* YNbO4 (P2/c): DFT-PBEsol mean electron effective mass 1.81 m_e
* orthorhombic gallium aluminum arsenide Ga₂AlAs₃ (Cmc2₁, orthorhombic): DFT-PBEsol mean electron effective mass 0.06 m_e
* SiGe5N8 (R-3m): DFT-PBEsol mean electron effective mass 0.40 m_e
* SbTaO4 (Pnna): DFT-PBE (remark: doubtful) mean electron effective mass 1.33 m_e
* monoclinic InGa₂Al₄PAs₆ (Cm, monoclinic): DFT-PBE mean electron effective mass 0.07 m_e
* orthorhombic ordered Cd₀.₄Hg₀.₄Zn₀.₂S (Imm2, orthorhombic): revPBE+D3 mean electron effective mass 0.10 m_e
* trigonal cesium indium iodide CsInI₂ (P-3m1, trigonal): DFT-PBE mean electron effective mass 0.41 m_e
* trigonal Ba₂SrHfTi₂O₉ (P3m1, trigonal): WC mean electron effective mass 0.59 m_e
* Si2As3PO14 (P1): DFT-PBE mean electron effective mass 0.51 m_e
* monoclinic cadmium zinc mercury sulfide Cd₉Zn₂HgS₁₂ (Cm, monoclinic): DFT-PBE mean electron effective mass 0.12 m_e
* tetragonal rubidium potassium gold oxide RbK₂AuO (P4/mmm, tetragonal): PW91 (remark: doubtful) mean electron effective mass 0.37 m_e
* Mg3Zn2CdTe6 (P31m): DFT-PBE mean electron effective mass 0.11 m_e
* hexagonal Tl₃Cl₂I (P-6m2, hexagonal): DFT (LDA) mean electron effective mass 0.25 m_e
* Sr2OsH6 (Fm-3m): PW91 mean electron effective mass 0.76 m_e
* W3MoS7Te (Cm): GLLB-SC mean electron effective mass 0.60 m_e
* rhombohedral ordered ZnSn₀.₅Si₀.₅O₃ (R3, rhombohedral): DFT-PBEsol mean electron effective mass 0.25 m_e